compound & space group & functional & band centre from the valence band top (filled shells, Se 4p) [eV] \\
\hline
Ga2CoSe4 & I-4, No. 82 & r2SCAN & -2.53 \\